Relaxed structures from a DFT study of interstitial H near the interface of SiO2 on Si(001) (model 2)

They can include metastable forms and reference structures, such as a clean host or a free molecule. Learned potentials proposed many of the starting structures, and made any amorphous part.

A periodic cell (H7O84Si167, net moment 1 μB), relaxed in r2SCAN:
258
Lattice="12.1738 0 0 0 12.1738 0 0.0833 -0.0539 29.9199" pbc="T T T"
H 12.117 8.176 0.06
Si 9.061 6.947 0.21
Si 7.021 10.745 0.542
Si 4.103 5.245 0.67
O 7.844 7.93 0.665
Si 0.929 0.405 0.82
O 8.597 5.571 0.927
H 3.519 1.231 1.12
Si 10.055 3.006 1.092
O 3.857 6.796 1.061
Si 11.157 7.752 1.094
O 2.038 11.419 1.145
Si 4.904 1.758 1.221
Si 0.018 4.094 1.221
Si 10.903 11.64 1.26
Si 7.308 8.839 1.942
O 2.979 9.096 1.889
Si 6.138 0.05 2.215
Si 8.726 4.588 2.232
Si 1.126 2.332 2.301
Si 4.73 3.756 2.374
Si 3.533 7.646 2.418
Si 9.913 1.146 2.482
Si 12.046 6.063 2.467
Si 10.986 9.652 2.467
Si 2.506 10.56 2.458
Si 6.732 4.27 3.538
Si 5.58 7.997 3.51
Si 7.922 0.658 3.636
Si 9.024 9.184 3.623
Si 4.345 11.493 3.619
Si 2.95 3.001 3.684
Si 1.788 6.67 3.707
Si 10.264 5.454 3.823
Si 0.628 10.218 3.83
Si 11.638 1.808 3.876
Si 6.121 6.123 4.902
Si 3.669 1.16 4.981
Si 7.302 2.473 4.992
Si 9.629 7.345 5.047
Si 4.929 9.71 5.02
Si 8.482 10.99 5.019
Si 2.383 4.833 5.056
Si 0.039 12.102 5.13
Si 10.962 3.65 5.161
Si 1.212 8.424 5.171
Si 4.283 5.475 6.315
Si 1.883 0.559 6.421
Si 5.483 1.823 6.353
Si 9.103 3.028 6.432
Si 7.848 6.7 6.412
Si 11.491 7.882 6.436
Si 3.094 9.087 6.406
Si 6.696 10.355 6.409
Si 10.326 11.535 6.404
Si 0.607 4.265 6.489
Si 6.088 0.006 7.745
Si 4.881 3.652 7.718
Si 9.73 1.185 7.768
Si 1.236 2.393 7.777
Si 8.494 4.868 7.77
Si 12.134 6.085 7.821
Si 3.672 7.267 7.754
Si 7.27 8.528 7.777
Si 10.923 9.723 7.782
Si 2.469 10.913 7.774
Si 7.916 0.573 9.121
Si 11.57 1.775 9.132
Si 3.064 3.027 9.109
Si 6.684 4.243 9.134
Si 1.823 6.71 9.127
Si 5.457 7.91 9.143
Si 9.098 9.12 9.135
Si 0.604 10.328 9.113
Si 4.279 11.56 9.118
Si 10.312 5.459 9.16
Si 2.451 4.863 10.447
Si 3.651 1.189 10.487
Si 7.289 2.38 10.472
Si 10.933 3.602 10.478
Si 6.099 6.092 10.489
Si 9.716 7.315 10.495
Si 1.203 8.534 10.508
Si 4.851 9.751 10.497
Si 8.515 10.938 10.514
Si 12.178 12.123 10.518
Si 5.474 1.77 11.849
Si 9.103 2.976 11.838
Si 0.618 4.237 11.776
Si 4.272 5.473 11.823
Si 1.847 0.543 11.877
Si 7.909 6.734 11.867
Si 11.524 7.942 11.862
Si 3.019 9.178 11.866
Si 6.674 10.356 11.856
Si 10.351 11.508 11.897
Si 1.25 2.423 13.135
Si 8.482 4.842 13.13
Si 12.15 6.063 13.099
Si 3.676 7.332 13.138
Si 9.719 1.159 13.237
Si 4.914 3.632 13.157
Si 7.323 8.589 13.24
Si 6.02 12.125 13.266
Si 10.952 9.717 13.354
Si 2.418 10.927 13.365
Si 10.35 5.334 14.415
Si 1.802 6.72 14.385
Si 11.627 1.783 14.49
Si 3.102 2.986 14.475
Si 5.488 7.94 14.534
Si 7.84 0.593 14.59
Si 6.707 4.287 14.551
Si 9.043 9.322 14.725
Si 0.586 10.322 14.789
Si 4.267 11.477 14.762
Si 2.461 4.892 15.638
Si 10.998 3.583 15.833
Si 5.977 6.094 15.836
Si 7.382 2.484 15.869
O 9.174 8.145 15.87
Si 12.152 0.116 16.044
Si 3.671 1.253 15.971
Si 1.252 8.356 15.994
Si 4.89 9.56 16.14
Si 9.839 6.684 16.193
Si 8.446 11.11 16.163
Si 0.679 4.372 17.016
Si 3.993 5.964 17.05
H 8.904 5.927 17.074
Si 5.561 1.983 17.207
Si 9.338 2.624 17.2
Si 10.097 0.314 17.264
Si 11.836 7.164 17.28
Si 3.239 8.239 17.307
Si 1.826 0.803 17.372
Si 6.775 9.968 17.548
O 0.356 5.785 17.831
O 5.304 3.336 18.076
H 2.214 11.796 18.187
O 6.027 0.852 18.27
Si 1.504 2.86 18.554
O 11.472 8.014 18.61
O 9.134 3.377 18.668
Si 4.233 4.362 18.725
O 2.994 8.545 18.909
Si 6.013 11.603 19.026
O 2.911 3.494 19.116
O 10.014 10.133 19.088
Si 7.346 8.395 19.347
O 8.9 7.839 19.38
Si 10.504 11.644 19.397
O 6.3 7.14 19.507
Si 10.317 8.622 19.536
O 4.516 11.378 19.62
O 0.47 2.828 19.804
O 12.069 11.71 19.867
O 4.882 4.953 20.081
Si 8.906 3.188 20.264
O 7.038 11.682 20.284
O 7.905 1.948 20.511
Si 2.948 8.339 20.517
Si 5.402 6.376 20.643
H 7.169 9.205 20.573
O 9.63 -0.012 20.664
O 2.327 0.04 20.822
Si 8.116 0.435 21.04
O 10.313 2.849 20.979
O 8.251 4.48 20.994
O 4.096 7.282 20.988
O 1.456 7.913 20.975
O 10.979 8.679 21.004
Si 3.655 11.283 20.981
Si 11.897 2.713 21.224
O 3.25 9.747 21.234
Si 0.752 12.095 21.201
Si 12.201 7.908 21.741
O 0.158 1.282 21.838
O 11.716 6.369 21.8
O 6.32 5.995 21.932
O 4.564 11.741 22.228
O 0.139 3.845 22.279
Si 7.34 4.783 22.314
O 0.658 10.935 22.295
H 7.94 0.328 22.49
O 6.577 3.413 22.755
Si 12.014 5.277 22.94
O 0.111 8.607 23.212
O 8.242 5.219 23.593
Si 12.22 10.188 23.574
O 1.153 5.779 23.716
Si 4.595 0.015 23.775
O 4.953 1.583 23.773
O 10.712 10.743 23.792
O 10.815 5.284 24.007
Si 6.111 2.642 24.104
O 3.137 11.909 24.42
Si 9.427 4.781 24.615
O 5.708 11.402 24.627
O 9.549 3.167 24.729
O 7.33 1.845 24.829
O 8.204 10.638 24.77
O 0.961 10.488 24.884
O 3.236 5.205 25.017
O 5.602 6.356 24.959
O 6.316 8.881 24.952
Si 9.725 11.091 25.027
O 5.501 3.747 25.102
O 9.666 0.532 25.236
Si 1.652 5.396 25.189
Si 6.724 10.393 25.349
Si 8.833 1.909 25.443
Si 4.743 5.098 25.507
Si 2.386 10.973 25.495
O 0.971 3.971 25.607
Si 6.047 7.603 25.884
O 3.315 9.704 25.881
O 9.21 5.452 26.077
O 1.282 6.614 26.196
O 10.302 10.172 26.225
O 2.913 2.45 26.559
O 7.385 7.246 26.718
O 0.452 1.55 26.817
Si 1.377 2.905 26.767
O 4.861 7.909 26.939
O 2.152 11.749 26.891
O 8.764 2.228 27.024
O 6.669 10.539 26.981
O 4.726 5.164 27.125
H 3.623 2.651 27.178
Si 8.28 6.022 27.273
Si 3.73 8.996 27.288
O 12.017 8.497 27.495
Si 1.091 7.427 27.587
Si 11.125 9.868 27.571
Si 0.901 0.226 27.673
O 7.303 4.815 27.762
O 2.425 8.294 27.929
O 12.002 11.205 27.851
O 5.431 2.918 28.082
O 1.141 3.689 28.146
Si 5.769 4.511 28.157
O 5.502 0.295 28.266
O 4.412 10.057 28.319
Si 5.829 10.867 28.357
O 9.277 0.147 28.496
Si 8.871 1.716 28.537
O 9.151 6.59 28.522
O 0.919 6.276 28.733
O 10.001 9.781 28.762
Si 5.859 1.674 29.044
O 1.268 0.74 29.17
O 7.453 1.817 29.302
Si 1.308 4.784 29.3
O 9.875 2.643 29.401
O 5.49 5.124 29.617
Si 9.388 11.088 29.584
O 2.879 4.716 29.754

A periodic cell (H7O84Si167, charge -1), relaxed in r2SCAN:
258
Lattice="12.1738 0 0 0 12.1738 0 0.0833 -0.0539 29.9199" pbc="T T T"
H 12.111 8.167 0.054
Si 9.065 6.938 0.216
Si 7.032 10.742 0.553
Si 4.109 5.241 0.676
O 7.853 7.928 0.664
Si 0.94 0.406 0.826
O 8.596 5.56 0.923
H 3.533 1.228 1.109
Si 10.065 3.005 1.095
O 3.863 6.793 1.061
Si 11.162 7.745 1.099
O 2.049 11.416 1.142
Si 4.918 1.755 1.226
Si 0.026 4.09 1.229
Si 10.916 11.638 1.26
O 2.988 9.095 1.883
Si 7.319 8.833 1.952
Si 6.15 0.048 2.225
Si 8.736 4.583 2.238
Si 1.141 2.329 2.305
Si 4.741 3.753 2.377
Si 3.543 7.646 2.421
Si 9.926 1.145 2.483
Si 12.059 6.061 2.471
Si 10.996 9.65 2.468
Si 2.516 10.559 2.459
Si 6.745 4.269 3.54
Si 5.591 7.997 3.51
Si 7.937 0.658 3.643
Si 9.035 9.184 3.627
Si 4.353 11.492 3.623
Si 2.963 2.998 3.691
Si 1.801 6.67 3.713
Si 10.272 5.453 3.825
Si 0.639 10.217 3.834
Si 11.649 1.807 3.882
Si 6.13 6.122 4.9
Si 3.682 1.159 4.989
Si 7.312 2.474 4.994
Si 9.644 7.345 5.048
Si 4.941 9.708 5.022
Si 8.495 10.989 5.024
Si 2.395 4.832 5.063
Si 0.051 12.1 5.139
Si 10.97 3.651 5.164
Si 1.223 8.425 5.178
Si 4.294 5.475 6.321
Si 1.896 0.558 6.431
Si 5.493 1.825 6.36
Si 9.112 3.028 6.437
Si 7.859 6.698 6.408
Si 11.502 7.881 6.444
Si 3.105 9.089 6.412
Si 6.705 10.357 6.412
Si 10.337 11.535 6.416
Si 0.616 4.264 6.495
Si 4.884 3.654 7.726
Si 6.097 0.007 7.751
Si 9.74 1.19 7.78
Si 1.25 2.392 7.781
Si 8.501 4.869 7.776
Si 12.143 6.083 7.829
Si 3.679 7.263 7.756
Si 7.278 8.526 7.775
Si 10.937 9.72 7.792
Si 2.483 10.912 7.783
Si 7.92 0.58 9.129
Si 11.587 1.777 9.138
Si 3.072 3.033 9.12
Si 6.687 4.247 9.139
Si 1.834 6.709 9.133
Si 5.464 7.913 9.14
Si 9.105 9.115 9.137
Si 0.618 10.328 9.123
Si 4.295 11.563 9.132
Si 10.318 5.457 9.169
Si 3.666 1.196 10.502
Si 7.293 2.389 10.479
Si 10.945 3.601 10.483
Si 2.446 4.864 10.462
Si 6.096 6.097 10.491
Si 9.721 7.312 10.504
Si 1.217 8.533 10.518
Si 4.875 9.749 10.504
Si 8.524 10.941 10.504
Si 12.191 12.125 10.524
Si 9.116 2.97 11.836
Si 0.605 4.26 11.801
Si 4.267 5.48 11.83
Si 1.856 0.561 11.887
Si 5.484 1.784 11.872
Si 7.908 6.722 11.871
Si 11.538 7.944 11.865
Si 3.038 9.184 11.87
Si 6.697 10.356 11.865
Si 10.359 11.497 11.883
Si 1.248 2.442 13.135
Si 8.496 4.822 13.128
Si 12.092 6.073 13.143
Si 3.673 7.334 13.148
Si 9.705 1.136 13.219
Si 4.905 3.656 13.18
Si 7.352 8.589 13.25
Si 10.965 9.709 13.344
Si 6.033 12.121 13.271
Si 2.426 10.938 13.354
Si 1.771 6.76 14.387
Si 11.595 1.803 14.45
Si 3.08 3.029 14.497
Si 6.715 4.274 14.55
Si 10.258 5.476 14.507
Si 5.5 7.934 14.511
Si 7.868 0.515 14.609
Si 9.156 9.124 14.741
Si 0.59 10.337 14.773
Si 4.269 11.489 14.755
Si 2.538 4.989 15.661
Si 10.902 3.601 15.766
Si 6.282 6.186 15.84
Si 7.382 2.44 15.854
Si 9.328 7.07 15.949
Si 12.143 0.143 16.009
Si 3.666 1.275 15.968
Si 1.196 8.373 16.026
Si 4.888 9.56 16.113
Si 8.501 10.971 16.151
O 7.767 6.667 16.505
Si 0.633 4.348 16.845
Si 4.193 6.022 17.03
Si 11.431 7.345 17.02
Si 10.095 0.284 17.234
Si 5.559 1.976 17.208
Si 9.326 2.59 17.185
Si 1.8 0.86 17.349
Si 3.259 8.23 17.291
Si 6.764 9.948 17.535
O 12.165 5.801 17.666
O 5.298 3.314 18.103
H 2.176 11.896 18.226
O 6.019 0.848 18.283
Si 1.462 2.944 18.491
H 12.109 5.802 18.634
O 11.303 7.861 18.576
O 9.141 3.354 18.663
Si 4.249 4.393 18.693
O 3.035 8.538 18.905
O 2.862 3.6 19.033
O 10.056 10.116 19.044
Si 6.036 11.586 19.008
Si 7.241 8.394 19.358
Si 10.537 11.632 19.357
O 6.258 7.084 19.489
O 8.807 7.895 19.511
Si 10.257 8.608 19.543
O 4.551 11.333 19.628
O 0.427 3.011 19.754
O 12.102 11.687 19.842
O 4.841 4.921 20.107
Si 8.903 3.172 20.254
O 7.078 11.655 20.258
O 7.923 1.923 20.523
Si 2.964 8.331 20.505
O 9.67 -0.032 20.637
Si 5.378 6.344 20.648
H 6.947 9.184 20.578
O 2.364 0.026 20.81
O 1.458 7.896 20.928
Si 8.153 0.402 21.021
O 10.312 2.861 20.985
O 8.241 4.465 20.981
O 4.086 7.265 21.011
O 11.001 8.679 20.971
Si 3.683 11.258 20.98
Si 11.903 2.761 21.184
O 3.243 9.732 21.246
Si 0.784 12.104 21.161
O 0.219 1.329 21.735
Si 12.217 7.917 21.717
O 11.731 6.374 21.784
O 6.309 5.974 21.932
O 4.585 11.715 22.233
O 0.137 3.86 22.282
Si 7.335 4.767 22.304
O 0.658 10.989 22.299
H 7.985 0.277 22.472
O 6.581 3.394 22.746
Si 12.012 5.29 22.943
O 0.141 8.629 23.177
O 8.238 5.206 23.583
Si 12.232 10.207 23.561
O 1.146 5.796 23.723
Si 4.609 0.001 23.776
O 4.964 1.569 23.771
O 10.715 10.734 23.785
O 10.803 5.304 23.995
Si 6.117 2.633 24.101
O 3.147 11.901 24.416
Si 9.423 4.78 24.61
O 5.718 11.395 24.639
O 9.562 3.167 24.721
O 7.341 1.846 24.83
O 8.212 10.631 24.772
O 0.968 10.491 24.876
O 3.239 5.208 25.003
O 5.605 6.351 24.959
O 6.324 8.875 24.955
Si 9.733 11.086 25.024
O 5.501 3.743 25.088
O 9.676 0.529 25.222
Si 1.656 5.402 25.192
Si 8.847 1.908 25.44
Si 6.734 10.384 25.359
Si 4.744 5.092 25.502
Si 2.392 10.973 25.496
O 0.972 3.977 25.604
Si 6.049 7.597 25.887
O 3.314 9.701 25.885
O 9.203 5.449 26.071
O 1.295 6.62 26.2
O 10.316 10.17 26.219
O 2.923 2.479 26.54
O 7.385 7.24 26.721
O 0.461 1.554 26.816
Si 1.382 2.913 26.767
O 4.86 7.905 26.937
O 2.159 11.758 26.885
O 8.789 2.226 27.018
O 6.683 10.527 26.987
O 4.724 5.155 27.118
H 3.624 2.622 27.186
Si 8.279 6.014 27.278
Si 3.736 8.998 27.294
O 12.025 8.499 27.491
Si 1.099 7.427 27.596
Si 11.132 9.87 27.573
Si 0.908 0.23 27.676
O 7.299 4.804 27.751
O 12.012 11.207 27.84
O 2.431 8.297 27.937
O 5.426 2.91 28.08
O 1.146 3.694 28.143
Si 5.765 4.502 28.156
O 5.52 0.292 28.26
O 4.424 10.059 28.317
Si 5.847 10.864 28.369
O 9.279 0.144 28.492
Si 8.886 1.716 28.537
O 9.152 6.579 28.522
O 0.924 6.272 28.733
O 10.006 9.783 28.756
Si 5.868 1.671 29.048
O 1.278 0.739 29.169
O 7.463 1.832 29.287
Si 1.313 4.781 29.309
O 9.893 2.639 29.396
O 5.492 5.123 29.611
Si 9.395 11.089 29.59
O 2.888 4.717 29.747

A periodic cell (H7O84Si167, charge -1), relaxed in r2SCAN:
258
Lattice="12.1738 0 0 0 12.1738 0 0.0833 -0.0539 29.9199" pbc="T T T"
H 12.108 8.165 0.055
Si 9.056 6.954 0.229
Si 7.009 10.741 0.549
Si 4.085 5.243 0.67
O 7.835 7.932 0.681
Si 0.926 0.4 0.813
O 8.591 5.573 0.936
H 3.517 1.229 1.117
Si 10.042 3.001 1.089
O 3.843 6.795 1.057
Si 11.155 7.753 1.101
O 2.035 11.417 1.148
Si 4.903 1.757 1.224
Si 0.003 4.095 1.224
Si 10.899 11.639 1.261
O 2.974 9.097 1.887
Si 7.3 8.843 1.957
Si 6.134 0.05 2.219
Si 8.72 4.585 2.237
Si 1.121 2.331 2.292
Si 4.723 3.757 2.371
Si 3.527 7.647 2.417
Si 9.908 1.146 2.482
Si 12.042 6.065 2.47
Si 10.985 9.654 2.471
Si 2.502 10.561 2.461
Si 6.724 4.271 3.537
Si 5.572 7.997 3.511
Si 7.918 0.658 3.639
Si 9.021 9.189 3.627
Si 4.341 11.494 3.621
Si 2.942 3.002 3.679
Si 1.785 6.674 3.708
Si 10.26 5.456 3.825
Si 0.626 10.222 3.834
Si 11.636 1.81 3.873
Si 6.118 6.124 4.9
Si 3.665 1.163 4.977
Si 7.295 2.474 4.992
Si 9.627 7.349 5.049
Si 4.927 9.712 5.021
Si 8.481 10.994 5.024
Si 2.381 4.836 5.052
Si 0.037 12.108 5.132
Si 10.963 3.654 5.158
Si 1.212 8.429 5.171
Si 4.28 5.478 6.31
Si 1.883 0.566 6.42
Si 5.474 1.828 6.354
Si 9.1 3.034 6.423
Si 7.844 6.703 6.408
Si 11.492 7.888 6.435
Si 3.091 9.094 6.407
Si 6.693 10.359 6.409
Si 10.325 11.542 6.408
Si 0.607 4.271 6.487
Si 6.082 0.011 7.744
Si 4.872 3.66 7.719
Si 3.667 7.271 7.746
Si 9.729 1.199 7.763
Si 1.243 2.402 7.773
Si 8.49 4.871 7.763
Si 12.133 6.09 7.819
Si 7.268 8.531 7.773
Si 10.931 9.73 7.782
Si 2.473 10.923 7.776
Si 7.91 0.592 9.11
Si 11.578 1.783 9.118
Si 3.059 3.043 9.12
Si 6.679 4.251 9.127
Si 1.823 6.716 9.125
Si 5.449 7.92 9.133
Si 9.102 9.121 9.124
Si 0.614 10.338 9.117
Si 4.277 11.573 9.129
Si 10.308 5.459 9.15
Si 3.66 1.212 10.499
Si 7.279 2.395 10.472
Si 10.941 3.604 10.464
Si 2.432 4.877 10.464
Si 6.084 6.102 10.474
Si 9.719 7.313 10.484
Si 1.217 8.539 10.507
Si 4.851 9.754 10.498
Si 8.524 10.954 10.48
Si 12.194 12.143 10.512
Si 9.116 2.963 11.81
Si 0.595 4.25 11.797
Si 4.265 5.484 11.824
Si 7.895 6.741 11.841
Si 11.535 7.939 11.845
Si 6.687 10.389 11.821
Si 1.855 0.579 11.884
Si 5.473 1.804 11.878
Si 3.025 9.184 11.884
Si 10.361 11.509 11.863
Si 8.483 4.833 13.072
Si 12.122 6.079 13.13
Si 9.724 1.142 13.208
Si 1.242 2.45 13.162
Si 4.878 3.663 13.197
Si 3.673 7.326 13.159
Si 7.346 8.63 13.193
Si 10.986 9.727 13.305
Si 6.025 12.131 13.259
Si 2.422 10.956 13.355
Si 10.25 5.446 14.435
Si 1.798 6.702 14.415
Si 11.597 1.79 14.473
Si 3.066 3.04 14.544
Si 6.736 4.272 14.52
Si 5.519 7.998 14.489
Si 7.874 0.528 14.574
Si 9.128 9.197 14.676
Si 0.577 10.386 14.76
Si 4.259 11.53 14.754
Si 10.945 3.628 15.742
Si 7.381 2.432 15.837
Si 2.51 4.953 15.786
Si 6.37 6.239 15.764
Si 9.403 7.15 15.831
Si 1.176 8.385 15.934
Si 3.607 1.264 15.995
Si 12.206 0.172 16.063
Si 4.867 9.605 16.114
Si 8.504 11.016 16.145
O 7.875 6.688 16.406
Si 0.522 4.502 17.01
Si 4.263 6.115 16.966
Si 11.492 7.361 17.065
Si 5.524 1.981 17.163
Si 9.336 2.623 17.152
Si 10.118 0.292 17.253
Si 3.216 8.259 17.283
Si 1.809 0.95 17.496
Si 6.766 10.01 17.531
O 12.069 5.924 17.569
O 5.302 3.378 17.962
H 2.191 11.786 18.057
H 0.591 3.599 18.152
O 5.97 0.892 18.284
O 11.376 8.222 18.434
O 9.082 3.439 18.585
Si 4.366 4.526 18.615
O 2.877 3.986 18.914
O 3.003 8.479 18.909
Si 6.011 11.642 19.027
O 8.888 7.809 19.328
Si 7.363 8.446 19.313
O 9.854 10.161 19.253
Si 10.462 11.653 19.421
Si 2.435 2.472 19.495
O 6.295 7.224 19.505
Si 10.275 8.637 19.514
O 4.541 11.31 19.64
O 12.038 11.635 19.853
O 5.097 4.934 20.006
O 0.994 2.964 20.21
Si 9.042 3.216 20.191
O 7.051 11.766 20.272
O 8.009 2.019 20.51
Si 2.977 8.244 20.514
H 7.247 9.268 20.539
O 10.543 2.83 20.648
Si 5.482 6.365 20.625
O 9.654 0.048 20.714
O 11.005 8.536 20.943
O 2.289 12.026 20.864
Si 8.134 0.501 21.041
O 4.109 7.166 20.985
O 1.482 7.829 20.986
Si 3.668 11.184 20.988
O 8.461 4.474 21.057
Si 0.71 11.981 21.198
Si 12.024 2.67 21.283
O 3.326 9.632 21.252
Si 12.213 7.79 21.719
O 0.124 1.169 21.848
O 11.747 6.241 21.793
O 6.439 5.992 21.894
O 4.562 11.676 22.24
Si 7.438 4.768 22.296
O 0.578 10.798 22.262
H 7.912 0.401 22.486
O 12.084 3.691 22.53
O 6.633 3.408 22.712
Si 11.977 5.213 23.008
O 0.069 8.49 23.201
O 8.26 5.199 23.634
Si 12.188 10.073 23.563
O 4.995 1.56 23.735
O 1.169 5.696 23.707
Si 4.593 -0.002 23.766
O 10.689 10.643 23.813
Si 6.149 2.632 24.052
O 10.819 5.392 24.112
O 3.127 11.909 24.415
Si 9.445 4.791 24.662
O 5.685 11.393 24.659
O 7.372 1.853 24.795
O 9.607 3.174 24.753
O 0.966 10.408 24.845
O 8.185 10.648 24.787
O 5.601 6.349 24.944
O 3.246 5.171 25.027
O 6.319 8.87 24.971
Si 9.717 11.069 25.03
O 5.519 3.731 25.052
O 9.694 0.518 25.206
Si 1.662 5.361 25.191
Si 8.87 1.902 25.423
Si 6.711 10.387 25.366
Si 4.764 5.074 25.483
Si 2.373 10.941 25.462
O 0.981 3.946 25.637
Si 6.036 7.585 25.888
O 3.321 9.689 25.863
O 9.198 5.429 26.131
O 1.283 6.597 26.178
O 10.271 10.169 26.253
O 2.901 2.395 26.61
O 7.357 7.216 26.742
O 0.436 1.524 26.823
Si 1.369 2.874 26.792
O 4.84 7.886 26.935
O 2.116 11.706 26.861
O 8.774 2.196 27.01
O 6.662 10.524 26.999
O 4.757 5.139 27.101
H 3.624 2.655 27.191
Si 8.267 6.01 27.311
Si 3.717 8.983 27.274
O 11.995 8.473 27.484
Si 1.077 7.409 27.568
Si 11.107 9.847 27.584
Si 0.89 0.194 27.668
O 7.313 4.79 27.812
O 2.403 8.288 27.911
O 11.991 11.177 27.868
O 5.421 2.903 28.087
O 1.119 3.655 28.17
Si 5.769 4.493 28.164
O 5.476 0.278 28.275
O 4.396 10.038 28.315
Si 5.811 10.852 28.368
O 9.278 0.128 28.496
Si 8.87 1.697 28.527
O 9.142 6.603 28.542
O 0.904 6.258 28.713
O 9.992 9.758 28.783
Si 5.85 1.657 29.046
O 1.275 0.711 29.159
O 7.447 1.794 29.283
Si 1.289 4.773 29.302
O 9.862 2.632 29.397
O 5.467 5.122 29.612
Si 9.379 11.076 29.593
O 2.863 4.715 29.749
